1. Ag, (001) film, thickness ≈ 10 Å: PBE density of states within about 0.2 eV of the Fermi energy 0.261 states/eV per atom
2. TiIrSi2 (P21/m), (001) surface, 6.0 Å film: r2SCAN+rVV10 density of states within about 0.2 eV of the Fermi energy 0.772 states/eV per atom
3. face-centered cubic Al (001) surface, film 22.1 angstroms in thickness: PBEsol density of states within about 0.2 eV of the Fermi energy 0.392 states/eV per atom
4. YB12 (001) surface (Fm-3m), film 11.2 angstroms in thickness: LDA density of states within about 0.2 eV of the Fermi energy 0.169 states/eV per atom
5. TaSe2 (P6_3/mmc): rVV10 density of states within about 0.2 eV of the Fermi energy 0.830 states/eV per atom
6. PtTe (R-3m), sheet, 1L nanosheet: LDA (VWN)+SOC density of states within about 0.2 eV of the Fermi energy 0.591 states/eV per atom
7. ordered TaW0.5Mo0.5 (010) surface (Immm), film 6.9 angstroms in thickness: PBEsol density of states within about 0.2 eV of the Fermi energy 0.906 states/eV per atom
8. Heusler MnNi2Sb (Fm-3m), (110) surface, 6.3 Å film: r2SCAN density of states within about 0.2 eV of the Fermi energy 0.687 states/eV per atom, spin polarization near EF -19.21 %, max. atomic spin moment ms 4.073 μ_B
9. CrSb2 (Pnnm), (001) surface, 4.7 Å film: r2SCAN (remark: not the ground state) density of states within about 0.2 eV of the Fermi energy 0.379 states/eV per atom, spin polarization near EF 39.26 %, max. atomic spin moment ms 3.736 μ_B
10. Au2Cu (P-3m1), (0001) surface, 13.4 Å film: LDA density of states within about 0.2 eV of the Fermi energy 0.289 states/eV per atom
11. Co9Cu (010) surface (Amm2), film 18.8 angstroms in thickness: LDA density of states within about 0.2 eV of the Fermi energy 0.930 states/eV per atom, spin polarization near EF -66.87 %, max. atomic spin moment ms 1.843 μ_B
12. L12 Cu3Au (111) surface (Pm-3m), film 8.8 angstroms in thickness: PBE (remark: doubtful) density of states within about 0.2 eV of the Fermi energy 0.206 states/eV per atom